Computed values

Q: What does SevenNet-l3i5 (machine-learned potential) give for LaHS2 (P2_1/m, monoclinic) (remark: without LO-TO splitting)?
A: The highest zone-center phonon frequency is 2688 cm⁻¹.